Computed values

compound  space group  system  method  result
Zn2MgO3  P3m1, no. 156  ε_biax = -1.5% in the (0001) plane  rigid-ion Morse (force field)  strain energy per atom 2.981 meV atom⁻¹; average of the two in-plane principal stresses (tension taken as positive) -2.775 GPa
Ga3In2N5  R3m, no. 160  shear strain of +4.5% between the [1-100] and [11-20] directions  DFT (PBEsol)  strain energy per atom 7.118 meV atom⁻¹; tangential stress 3.868 GPa
In4GaSb5  R3m  -  DFT (PBE)  cell length a 4.636 Å; unit cell dimension c 56.78 Å; ρ 5.363 g cm⁻³; avg. NN distance rNN 2.817 Å; shortest bond length from Ga to its first coordination sphere 2.702 Å; distance from gallium to the furthest atom in its first coordination sphere 2.792 Å
MoCrB8  C2/m, no. 12  ε_biax = +2% in the (010) plane  r2SCAN+rVV10  density of states within about 0.2 eV of the Fermi energy 0.079 states/eV per atom